Calculated properties

| compound | case | method | remark | log10 of the net rate per site in s⁻¹, ignoring competing reactions (150 °C) | log10 of the net rate per site in s⁻¹, ignoring competing reactions (250 °C) | log10 of the net rate per site in s⁻¹, ignoring competing reactions (350 °C) | log10 of the net rate per site in s⁻¹, ignoring competing reactions (450 °C) |
|---|---|---|---|---|---|---|---|
| amorphous SiO2 with 4.1 OH per nm², carrying the product of Ru(chd)(CO)3 → Ru(chd)(CO)2* + CO | reaction Ru(chd)(CO)2* + H2 → Ru(chd)(CO)2(H2) (which leaves the surface), 1.45 nm² cell, gas at 10 Pa | transition-state theory on r²SCAN+rVV10 | not checked against measurements; a higher saddle may lie on the way; one patch of a glass that a learned potential made; the precursor's own reaction is doubtful; the slab has a lower form | 1.7 | 2.2 | 2.6 | 2.9 |